When a polycrystalline fcc Ag interconnect line with no liner (trench twice as deep as wide, 295 K, diffuse walls, grains as long as the conductor is wide) is calculated with r2SCAN + a Boltzmann-Landauer line model (remark: not checked against measurements; some of the line model's inputs missed their lab checks), the resistivity from phonon scattering is 1.73 μΩ cm, the resistivity added by wall scattering (10 nm wide trench) is 6.18 μΩ cm and the resistivity added by wall scattering (20 nm wide trench) is 3.09 μΩ cm.